DFT results

[DFT (r2SCAN)] Ba5SrPt3 [P2/m]: ρλ along the worst axis = 71.7 ×10⁻¹⁶ Ω m²